- free-standing single layer of SnO with one O atom missing: rev-vdW-DF2 (remark: not checked against measurements) neutral defect formation energy referenced to O<sub>2</sub> gas 4.11 eV, formation energy of the neutral defect under Sn-rich conditions 1.49 eV, formation energy of the neutral defect under O-rich conditions 4.11 eV
- gas-phase dissociative ionization e⁻ + SiMe3(O2CH) → SiMe2(O2CH) + CH3⁺ + 2 e⁻: CCSD(T)//ωB97X-D3(BJ) (remark: not checked against measurements) E<sub>th</sub> (thermochemical, 0 K) 13.75 eV
- amorphous In-Ga-Zn oxide (In:Ga:Zn = 1:1:4), Zn atom (neighbours O at 1.88, 1.89 and 1.97 Å; nearest metal Zn at 2.95 Å; 2.38 Å from the defect) at an O vacancy (charge +2; the missing O was bonded to 1 In and 3 Zn; nearest metals In at 2.0 Å, Zn at 2.4 Å, Zn at 2.4 Å, Zn at 2.5 Å and Zn at 3.1 Å): LAK on r2SCAN geometries (remark: such values missed their lab check; a learned potential made the glass) ⁶⁷Zn quadrupole coupling constant (C_Q) 48.8 MHz, asymmetry parameter of the nuclear quadrupole interaction 0.58
- gaseous SF2Br, name: bromodifluorosulfur: binary-encounter-Bethe (BEB) theory on Hartree-Fock orbitals with an ωB97M-V threshold (remark: not checked against measurements) electron-impact ionisation rate coefficient for Maxwellian electrons at kT = 2 eV 9.9e-17 m³/s, electron-impact ionisation rate coefficient for Maxwellian electrons at kT = 3 eV 9.9e-16 m³/s, electron-impact ionisation rate coefficient for Maxwellian electrons at kT = 5 eV 7.6e-15 m³/s, electron-impact ionisation rate coefficient for Maxwellian electrons at kT = 10 eV 4.6e-14 m³/s